When rhombohedral Au₂Ag₃Mg in R32 is calculated with DFT (r2SCAN), the volumetric mass density is 11.82 g/cm3, the energy relative to the most stable decomposition products is 34 meV/atom, the cohesive energy Ec is 3.07 eV atom⁻¹ and the N(EF) is 0.27 per eV per atom.